First-principles data

crystal  system  functional  remark  binding energy (positive if bound) relative to 2 separate atoms of interstitial F 4.5 Å into the amorphous Al2O3 (Fermi level at the VBM of orthorhombic Hf0.5Zr0.5O2) [eV]  binding energy (positive if bound) relative to 2 separate atoms of interstitial F 4.5 Å into the amorphous Al2O3 (Fermi level at mid-gap of orthorhombic Hf0.5Zr0.5O2) [eV]
O vacancy decorated with 2 F atoms in the interfacial region of orthorhombic Hf₀.₅Zr₀.₅O₂(100) on amorphous Al₂O₃  0.7 Å into the amorphous Al2O3 from interface 1  DFT (r2SCAN)  one site in one model; a lower structure may be missing; not checked against measurements  4.18  3.59